Calculated properties

## cubic HfRh [Pm-3m, No. 221]
optB88-vdW results
K0: 187 GPa

## orthorhombic InAlGa4N6 [Cmmm, No. 65], -1.6% [001] uniaxial strain
DFT-HSE06 results
length of lattice vector a: 4.318 angstrom
lattice parameter b: 12.79 angstrom
c lattice constant: 4.217 angstrom
mass per unit volume: 7.199 g/cc
⟨dNN⟩: 2.064 angstrom
minimum first-shell distance around Ga: 2.007 angstrom